Co2FeAl (space group Cmmm) by SCAN (remark: doubtful: it includes the strain energy of another functional's geometry) -> relative energy vs. the Cmcm polymorph 13.42 meV/atom